crystal	space group	system	method	remark	surface energy σ [J m⁻²]
Al2Pd8Sb	No. 12	(100)-oriented surface, 13.2 Å film	r2SCAN	-	1.63
NiZr4Ge	No. 97	(100)-oriented surface, 9.7 Å film	HSEsol	doubtful: it includes the strain energy of another functional's geometry	2.25
PbCd2ZnSe4	Cm	(010) surface, 8.5 Å film	HSE06	-	0.15
Cd2RaP2	No. 164	(11-20)-oriented surface, 8.8 Å film	HSE06	-	0.57
V3Ti2Si4	No. 14	(010)-oriented surface, 9.6 Å film	HSE06	doubtful: it includes the strain energy of another functional's geometry	2.72
ZrAuZn2	Fm-3m	(110) surface, 6.7 Å film	PET-OMAD-S (machine-learned potential)	-	1.32
Cu6Ag	No. 71	(100)-oriented surface, 6.6 Å film	PET-OMat-S (machine-learned potential)	-	1.49
NiRhLaP2	No. 129	(100)-oriented surface, 10.2 Å film	PBEsol	-	1.35
GaZn8Ag2	No. 12	(001)-oriented surface, 6.3 Å film	r2SCAN+rVV10	-	1.23
Nb3TiC2As2	No. 156	(11-20)-oriented surface, 4.9 Å film	r2SCAN+rVV10	doubtful: it includes the strain energy of another functional's geometry	2.55
Ni3Ir8	No. 12	(001)-oriented surface, 9.3 Å film	MACE-MPA-0 (machine-learned potential)	-	3.10
Ir3Sc4	No. 166	(0001)-oriented surface, 7.3 Å film	mBEEF	doubtful: it includes the strain energy of another functional's geometry	1.10